First-principles data

According to PBEsol, tetragonal InCu2Sc3 (P4/mmm, tetragonal) has a density of states within about 0.4 eV of the Fermi level of 0.857 states/eV per atom and a highest zone-centre vibration of the computed cell of 240.6 cm⁻¹.
According to LDA, monoclinic Ga4Co6VMn (C2/m, monoclinic) has a density of states within about 0.4 eV of the Fermi level of 0.771 states/eV per atom, a spin polarisation near the Fermi level of 18.76 % and a largest spin moment on one atom of 2.857 μB.